Computed values

LiNbO3-type magnesium metastannate, positive charge carriers (holes)
functional: r2SCAN with spin–orbit coupling
S at carrier concentration 1e+18 cm⁻³ and T = 900 K: 893 μV/K
S at carrier concentration 1e+19 cm⁻³ and T = 900 K: 694 μV/K
S at carrier concentration 1e+20 cm⁻³ and T = 900 K: 496 μV/K
S at carrier concentration 1e+21 cm⁻³ and T = 900 K: 299 μV/K

oldhamite (calcium sulphide), electrons as charge carriers
functional: r2SCAN with spin–orbit coupling
S at carrier concentration 1e+18 cm⁻³ and T = 900 K: -646 μV/K
S at carrier concentration 1e+19 cm⁻³ and T = 900 K: -448 μV/K
S at carrier concentration 1e+20 cm⁻³ and T = 900 K: -254 μV/K
S at carrier concentration 1e+21 cm⁻³ and T = 900 K: -94 μV/K

orthorhombic distrontium silicide, electrons as charge carriers
functional: HSE06 with spin–orbit coupling
S at carrier concentration 1e+18 cm⁻³ and T = 900 K: -438 μV/K
S at carrier concentration 1e+19 cm⁻³ and T = 900 K: -330 μV/K
S at carrier concentration 1e+20 cm⁻³ and T = 900 K: -174 μV/K
S at carrier concentration 1e+21 cm⁻³ and T = 900 K: -106 μV/K

orthorhombic MgSn2O3 (Pnma, orthorhombic), electrons as charge carriers
functional: HSE06 with spin–orbit coupling
S at carrier concentration 1e+18 cm⁻³ and T = 900 K: -622 μV/K
S at carrier concentration 1e+19 cm⁻³ and T = 900 K: -426 μV/K
S at carrier concentration 1e+20 cm⁻³ and T = 900 K: -242 μV/K
S at carrier concentration 1e+21 cm⁻³ and T = 900 K: -110 μV/K

hexagonal AlRhO3 (P6_3/mmc, hexagonal), positive charge carriers (holes)
functional: HSE06 with spin–orbit coupling
remark: The holes are so heavy that they may hop rather than move in bands, which the calculation assumes
S at carrier concentration 1e+18 cm⁻³ and T = 900 K: 922 μV/K
S at carrier concentration 1e+19 cm⁻³ and T = 900 K: 724 μV/K
S at carrier concentration 1e+20 cm⁻³ and T = 900 K: 526 μV/K
S at carrier concentration 1e+21 cm⁻³ and T = 900 K: 327 μV/K

orthorhombic TiGeO4 (Cmmm, orthorhombic), positive charge carriers (holes)
functional: r2SCAN with spin–orbit coupling
S at carrier concentration 1e+18 cm⁻³ and T = 900 K: 710 μV/K
S at carrier concentration 1e+19 cm⁻³ and T = 900 K: 512 μV/K
S at carrier concentration 1e+20 cm⁻³ and T = 900 K: 316 μV/K
S at carrier concentration 1e+21 cm⁻³ and T = 900 K: 140 μV/K

trigonal SrCd2As2 (P-3m1, trigonal), positive charge carriers (holes)
functional: r2SCAN with spin–orbit coupling
remark: The undoped crystal's own electrons and holes change the coefficient by 10 μV/K or more up to 10¹⁸ per cm³ at 900 K, and the second set's often at heavier doping and lower temperature too. Those values hang on the gap, and on giving electrons and holes the same relaxation time. r2SCAN usually makes a gap too narrow. HSE06 gives these bands a gap of 0.84 eV
S at carrier concentration 1e+18 cm⁻³ and T = 900 K: 245 μV/K
S at carrier concentration 1e+19 cm⁻³ and T = 900 K: 404 μV/K
S at carrier concentration 1e+20 cm⁻³ and T = 900 K: 229 μV/K
S at carrier concentration 1e+21 cm⁻³ and T = 900 K: 97 μV/K

orthorhombic BaSnSi2O6 (Cmcm, orthorhombic), electrons as charge carriers
functional: HSE06 with spin–orbit coupling
S at carrier concentration 1e+18 cm⁻³ and T = 900 K: -679 μV/K
S at carrier concentration 1e+19 cm⁻³ and T = 900 K: -481 μV/K
S at carrier concentration 1e+20 cm⁻³ and T = 900 K: -287 μV/K
S at carrier concentration 1e+21 cm⁻³ and T = 900 K: -116 μV/K

cubic (NH4)2NaAlF6 (Fm-3m, cubic), positive charge carriers (holes)
functional: HSE06 with spin–orbit coupling
remark: The holes are so heavy that they may hop rather than move in bands, which the calculation assumes
S at carrier concentration 1e+18 cm⁻³ and T = 900 K: 910 μV/K
S at carrier concentration 1e+19 cm⁻³ and T = 900 K: 712 μV/K
S at carrier concentration 1e+20 cm⁻³ and T = 900 K: 513 μV/K
S at carrier concentration 1e+21 cm⁻³ and T = 900 K: 314 μV/K

triclinic Rh(SO4)F (P-1, triclinic), electrons as charge carriers
functional: r2SCAN with spin–orbit coupling
S at carrier concentration 1e+18 cm⁻³ and T = 900 K: -821 μV/K
S at carrier concentration 1e+19 cm⁻³ and T = 900 K: -629 μV/K
S at carrier concentration 1e+20 cm⁻³ and T = 900 K: -431 μV/K
S at carrier concentration 1e+21 cm⁻³ and T = 900 K: -233 μV/K

HoNiBi (F-43m), holes
functional: HSE06
S at carrier concentration 1e+18 cm⁻³ and T = 900 K: 44 μV/K
S at carrier concentration 1e+19 cm⁻³ and T = 900 K: 95 μV/K
S at carrier concentration 1e+20 cm⁻³ and T = 900 K: 173 μV/K
S at carrier concentration 1e+21 cm⁻³ and T = 900 K: 63 μV/K

InGaS3 (Cmc21), electrons
functional: HSE06 with spin–orbit coupling
S at carrier concentration 1e+18 cm⁻³ and T = 900 K: -482 μV/K
S at carrier concentration 1e+19 cm⁻³ and T = 900 K: -290 μV/K
S at carrier concentration 1e+20 cm⁻³ and T = 900 K: -147 μV/K
S at carrier concentration 1e+21 cm⁻³ and T = 900 K: -109 μV/K

tetragonal Pt2CuIn (P4/mmm, tetragonal), electrons as charge carriers
functional: r2SCAN with spin–orbit coupling
remark: The undoped crystal's own electrons and holes change the coefficient by 10 μV/K or more up to 10²¹ per cm³ at 300 K, up to 10²¹ at 600 K and up to 10²¹ at 900 K, and the second set's often at heavier doping and lower temperature too. Those values, of which some even have their sign reversed, hang on the overlap, and on giving electrons and holes the same relaxation time
S at carrier concentration 1e+18 cm⁻³ and T = 900 K: 1 μV/K
S at carrier concentration 1e+19 cm⁻³ and T = 900 K: 1 μV/K
S at carrier concentration 1e+20 cm⁻³ and T = 900 K: 1 μV/K
S at carrier concentration 1e+21 cm⁻³ and T = 900 K: 0 μV/K

RhSnS (P21/c), electrons
functional: r2SCAN with spin–orbit coupling
remark: The undoped crystal's own electrons and holes change the coefficient by 10 μV/K or more up to 10¹⁹ per cm³ at 300 K, up to 10²⁰ at 600 K and up to 10²¹ at 900 K, and the second set's often at heavier doping and lower temperature too. Those values, of which some even have their sign reversed, hang on the gap, and on giving electrons and holes the same relaxation time. r2SCAN usually makes a gap too narrow. HSE06 gives these bands a gap of 0.53 eV
S at carrier concentration 1e+18 cm⁻³ and T = 900 K: 135 μV/K
S at carrier concentration 1e+19 cm⁻³ and T = 900 K: 123 μV/K
S at carrier concentration 1e+20 cm⁻³ and T = 900 K: -18 μV/K
S at carrier concentration 1e+21 cm⁻³ and T = 900 K: -188 μV/K

Mg2CdZn2Te5 (I-4m2), electrons
functional: HSE06 with spin–orbit coupling
S at carrier concentration 1e+18 cm⁻³ and T = 900 K: -401 μV/K
S at carrier concentration 1e+19 cm⁻³ and T = 900 K: -214 μV/K
S at carrier concentration 1e+20 cm⁻³ and T = 900 K: -94 μV/K

monoclinic Ca6TeSe5 (C2/m, monoclinic), electrons as charge carriers
functional: HSE06 with spin–orbit coupling
S at carrier concentration 1e+18 cm⁻³ and T = 900 K: -628 μV/K
S at carrier concentration 1e+19 cm⁻³ and T = 900 K: -430 μV/K
S at carrier concentration 1e+20 cm⁻³ and T = 900 K: -237 μV/K
S at carrier concentration 1e+21 cm⁻³ and T = 900 K: -78 μV/K

ordered inverse spinel magnesium orthostannate (P4_122, tetragonal), positive charge carriers (holes)
functional: r2SCAN with spin–orbit coupling
S at carrier concentration 1e+18 cm⁻³ and T = 900 K: 859 μV/K
S at carrier concentration 1e+19 cm⁻³ and T = 900 K: 661 μV/K
S at carrier concentration 1e+20 cm⁻³ and T = 900 K: 463 μV/K
S at carrier concentration 1e+21 cm⁻³ and T = 900 K: 269 μV/K

monoclinic ZnSb2 (P2_1/c, monoclinic), electrons as charge carriers
functional: r2SCAN with spin–orbit coupling
remark: The undoped crystal's own electrons and holes change the coefficient by 10 μV/K or more up to 10¹⁸ per cm³ at 600 K and up to 10¹⁹ at 900 K, and the second set's often at heavier doping and lower temperature too. Those values hang on the gap, and on giving electrons and holes the same relaxation time. r2SCAN usually makes a gap too narrow. HSE06 gives these bands a gap of 0.80 eV
S at carrier concentration 1e+18 cm⁻³ and T = 900 K: -49 μV/K
S at carrier concentration 1e+19 cm⁻³ and T = 900 K: -340 μV/K
S at carrier concentration 1e+20 cm⁻³ and T = 900 K: -238 μV/K
S at carrier concentration 1e+21 cm⁻³ and T = 900 K: -80 μV/K

montroydite (mercury oxide) (Pnma, orthorhombic), electrons as charge carriers
functional: r2SCAN with spin–orbit coupling
S at carrier concentration 1e+18 cm⁻³ and T = 900 K: -702 μV/K
S at carrier concentration 1e+19 cm⁻³ and T = 900 K: -506 μV/K
S at carrier concentration 1e+20 cm⁻³ and T = 900 K: -308 μV/K
S at carrier concentration 1e+21 cm⁻³ and T = 900 K: -110 μV/K

BaSrZnP2 (Cmc21), holes
functional: HSE06 with spin–orbit coupling
S at carrier concentration 1e+18 cm⁻³ and T = 900 K: 656 μV/K
S at carrier concentration 1e+19 cm⁻³ and T = 900 K: 460 μV/K
S at carrier concentration 1e+20 cm⁻³ and T = 900 K: 273 μV/K
S at carrier concentration 1e+21 cm⁻³ and T = 900 K: 112 μV/K

double perovskite Ba2LuNbO6, electrons as charge carriers
functional: r2SCAN with spin–orbit coupling
S at carrier concentration 1e+18 cm⁻³ and T = 900 K: -774 μV/K
S at carrier concentration 1e+19 cm⁻³ and T = 900 K: -576 μV/K
S at carrier concentration 1e+20 cm⁻³ and T = 900 K: -378 μV/K
S at carrier concentration 1e+21 cm⁻³ and T = 900 K: -182 μV/K

triclinic K2Zn(H2P2O7)2·2H2O (P-1, triclinic), positive charge carriers (holes)
functional: r2SCAN with spin–orbit coupling
remark: The holes are so heavy that they may hop rather than move in bands, which the calculation assumes
S at carrier concentration 1e+18 cm⁻³ and T = 900 K: 806 μV/K
S at carrier concentration 1e+19 cm⁻³ and T = 900 K: 608 μV/K
S at carrier concentration 1e+20 cm⁻³ and T = 900 K: 409 μV/K
S at carrier concentration 1e+21 cm⁻³ and T = 900 K: 211 μV/K

triclinic Li3BP2O8 (P-1, triclinic), electrons as charge carriers
functional: HSE06 with spin–orbit coupling
S at carrier concentration 1e+18 cm⁻³ and T = 900 K: -574 μV/K
S at carrier concentration 1e+19 cm⁻³ and T = 900 K: -377 μV/K
S at carrier concentration 1e+20 cm⁻³ and T = 900 K: -189 μV/K

CdSe2O5 (C2/c), holes
functional: HSE06 with spin–orbit coupling
S at carrier concentration 1e+18 cm⁻³ and T = 900 K: 805 μV/K
S at carrier concentration 1e+19 cm⁻³ and T = 900 K: 607 μV/K
S at carrier concentration 1e+20 cm⁻³ and T = 900 K: 408 μV/K
S at carrier concentration 1e+21 cm⁻³ and T = 900 K: 212 μV/K